DFT results

When interstitial Co in monoclinic HfO2 in P21/c (net spin 1 μB at charge 0 and 0 μB at charge -1) is calculated with HISS (remark: a lower electronic state was found; the host also self-traps holes; such values missed their lab check), the photoluminescence linewidth at 0 K for recombination of a valence-band hole with the defect in charge state -1 is 0.50 eV.